Calculated properties

| compound | space group | system | theory | (2+/3+) level relative to the valence band maximum [eV] | (2+/3+) level's depth below the conduction band minimum [eV] |
|---|---|---|---|---|---|
| AlV3O9 | C2/c, no. 15 | aluminum vacancy | r2SCAN with HSE06 band edges | 0.49 | 3.41 |